DFT results

Crystal; Symmetry; System; Functional; Remark; Result
AuScS2; R-3m; -; DFT-PBEsol; doubtful: the cell is unstable against strain in DFT; "stiffness matrix element C11 148.4 GPa; stiffness matrix element C12 88.60 GPa; stiffness matrix element C13 80.20 GPa; stiffness matrix element C33 103.6 GPa; stiffness matrix element C44 -88.39 GPa"
CoSmSi; P4/nmm; -; DFT-r2SCAN; -; net spin moment 2.03 μ_B/atom
Au4K2AsP; C2; C2 site ordering; DFT-PBEsol; -; energy difference ΔE with respect to the I-4 ordered configuration 3.571 meV per atom
V4C2SnPb; P-6m2; -; SCAN+rVV10; doubtful: it includes the strain energy of another functional's geometry; formation enthalpy -0.36 eV/atom